{"formula": "hexagonal TaNbPb2S4", "sg": "P-6m2, no. 187", "case": "periodic 1/1 multilayer", "xc": "PET-OMAD-S (machine-learned potential)", "frequency of the highest optical mode at Γ in the computed cell [cm⁻¹]": 411.1}
{"formula": "trigonal WMoSe2S2", "sg": "P3m1, no. 156", "case": "periodic 2/2 multilayer", "xc": "PBE+D3(BJ)", "frequency of the highest optical mode at Γ in the computed cell [cm⁻¹]": 438.0}
{"formula": "hexagonal WMoSe4", "sg": "P-6m2, no. 187", "xc": "PBE+D3(BJ)", "frequency of the highest optical mode at Γ in the computed cell [cm⁻¹]": 348.6}
{"formula": "AlN", "xc": "GGA-PBEsol", "frequency of the highest optical mode at Γ in the computed cell [cm⁻¹]": 715.4}
{"formula": "trigonal Mo2S3Se", "sg": "P3m1, no. 156", "xc": "PBE+D3(BJ)", "frequency of the highest optical mode at Γ in the computed cell [cm⁻¹]": 461.4}
{"formula": "monoclinic Cs2AgAuO2", "sg": "C2/m, no. 12", "case": "periodic 1/1 multilayer", "xc": "GGA-PBEsol", "frequency of the highest optical mode at Γ in the computed cell [cm⁻¹]": 524.6}
{"formula": "trigonal Cd3HgS2Te2", "sg": "P3m1, no. 156", "xc": "LDA", "frequency of the highest optical mode at Γ in the computed cell [cm⁻¹]": 282.9}
{"formula": "hexagonal TiMoSe2S2", "sg": "P-6m2, no. 187", "case": "periodic 2/2 multilayer", "xc": "GFN1-xTB (tight binding)", "remark": "doubtful: it relaxed to a cell whose proportions differ from the given one's by over 8%", "frequency of the highest optical mode at Γ in the computed cell [cm⁻¹]": 342.8}
{"formula": "Na2Ag2TeSe", "sg": "P4mm", "case": "1 + 1 superlattice", "xc": "GGA-PBE", "frequency of the highest optical mode at Γ in the computed cell [cm⁻¹]": 155.3}